* Al at the Σ9 (114)[1-10] symmetric tilt grain boundary in bcc Mo, occupying Mo lattice sites, 4.75 solutes per nm²: DFT (r2SCAN) smallest distance between an aluminum atom and any molybdenum atom 2.58 Å, Bader charge of the Al solute 1.18 e, Δδn (normal expansion, relative to clean GB) -0.16 Å